NbZr2N (Immm); GGA-PBEsol; density of electronic states g(E) within roughly 0.2 eV on either side of the Fermi level 0.672 states/eV per atom; avg. Fermi velocity v<sub>F</sub> 2.726 10⁵ m/s